crystal & space group & system & method & remark & result \\
\hline
tetragonal Ba3O2 (110) & I41md & 8.2 Å film & GGA-PBEsol & - & workfunction 2.01 eV \\
tetragonal FrAlGe & P4/nmm & - & PET-MAD-S 1.6 (machine-learned potential) & doubtful: it relaxed to a cell whose proportions differ from the given one's by over 8% & mean atomic volume 35.8 Å^3/atom \\
hexagonal La10In3Sb3 & P-62m & neutral In-on-La antisite (14-fold site), 32-atom cell & LDA & - & density of states within about 0.4 eV of the Fermi energy 1.123 states/eV per atom \\
tetragonal Sc2CuGa2 & P4/mbm & neutral Cu vacancy, 30-atom cell & r²SCAN & - & density of states within about 0.4 eV of the Fermi energy 0.594 states/eV per atom \\
tetragonal La2HfRh4Ge3 & P-4m2 & neutral native Hf interstitial, 30-atom cell, from the pure elements & PET-MAD-S 1.6 (machine-learned potential) & - & defect formation enthalpy ΔHf 3.10 eV \\
InGa6AlP8 & P1 & neutral P vacancy (site 6 of 8), 32-atom cell & HSE06 & - & calculated largest gap near EF 0.229 eV; calculated electronic gap between occupied and empty levels 0.000 eV \\
ZrIn3 & I4/mmm & (100) surface, 8.4 Å film & r²SCAN & - & average nearest-neighbour interatomic distance 3.023 Å; slab thickness d between the centres of the outermost atoms 6.662 Å; min. internuclear distance 2.987 Å \\
YSc2Rh3 & P4/mmm & neutral Sc-on-Y antisite, 24-atom cell, from the pure elements & SevenNet-l3i5 (machine-learned potential) & - & defect formation enthalpy ΔHf -0.29 eV \\
monoclinic CaMgTaN3 (001) & P21/m & 7.7 Å film & r²SCAN & - & EA 3.10 eV \\
tetragonal HfCrN (100) & P4/nmm & 4.6 Å film & PBEsol+DMFT & - & max. long-lived d moment (PM state) 2.662 μ_B; maximum instantaneous local moment of a d shell 3.209 μ_B \\
orthorhombic La5CoAu2 (100) & Pbam & 9.0 Å film & r²SCAN & - & density of states within about 0.2 eV of the Fermi energy 1.060 states/eV per atom \\
rhombohedral KSnF3 & R-3 & O-on-F substitution, 16.7% O & HSE06 & doubtful & largest local magnetic moment (spin contribution) 0.170 μ_B \\
tetragonal YMnRuC2 & I-4m2 & neutral Ru vacancy, 25-atom cell, from the pure elements & PET-OMat-S (machine-learned potential) & - & defect formation enthalpy ΔHf 1.50 eV \\
trigonal CaScCu2Ga2 (11-20) & P-3m1 & 6.4 Å film & r²SCAN & - & average nearest-neighbour interatomic distance 2.599 Å; slab thickness d between the centres of the outermost atoms 4.489 Å; min. internuclear distance 2.424 Å \\
Hf6GaBi2 & P-62m & - & GGA-PBEsol & - & density of states within about 0.4 eV of the Fermi energy 0.409 states/eV per atom \\
orthorhombic Hg2Zn5Se7 & Imm2 & Sb-on-Hg substitution, 1 in 4 & HSE06 & - & energy of substitution 2.25 eV \\